Simulation summary

1. Zr$_2$InN MAX phase, +0.75% biaxial strain in the (0001) plane: HSE06 density of states within about 0.2 eV of the Fermi level 0.335 states/eV per atom, energy relative to the unstrained cell 1.307 meV/atom, mean in-plane stress, positive in tension 1.851 GPa
2. Nb$_4$Ni in #69, at 8 GPa: r2SCAN (remark: without LO-TO splitting) highest zone-center phonon 264 cm-1
3. Nb2VMn3 in P4/mmm: r2SCAN lattice constant a 2.989 Å, lattice constant c 8.980 Å, density 8.312 g/cm³, mean distance to the nearest neighbour 2.575 Å, mean distance from V to its 8 nearest neighbours 2.534 Å
4. RhAsSe in P213, +1.5% biaxial strain in the (111) plane: r2SCAN static dielectric constant 23.0
5. Ti$_3$NbC$_3$N in #38: r²SCAN+D3(BJ)-ATM+SOC volume 10.2 Å³/atom
6. Ga$_2$AlP$_3$ in #119: r2SCAN calculated band gap 1.91 eV
7. LaPt$_2$Al$_2$ in #123: r2SCAN lowest optical phonon at the zone centre (negative if imaginary) 90.42 cm⁻¹, resistivity from phonons at 300 K (in the basal plane) 18.44 μΩ cm, resistivity from phonons at 300 K (along c) 62.70 μΩ cm, electron-phonon coupling constant λ 0.732, electrons' mean free path at 300 K 4.635 nm
8. rhombohedral I₆Li₂Ti in R-3: LDA volume 29.5 Å³/atom
9. RbGaBr2Cl in P-1: r2SCAN calculated band gap 3.79 eV
10. Au$_3$BiSe$_4$ in #12: PET-OMAD-S (machine-learned potential) lowest optical phonon at the zone centre (negative if imaginary) -89.33 cm⁻¹
11. InAl$_3$As$_4$ in #8: PBEsol (remark: doubtful) mean electronic relative permittivity 10.53, long-wavelength refractive index (mean over directions) 3.245
12. CsRbH$_2$I$_4$ in #97: PBEsol+D3 hole mass (harmonic mean over directions) 0.797 m_e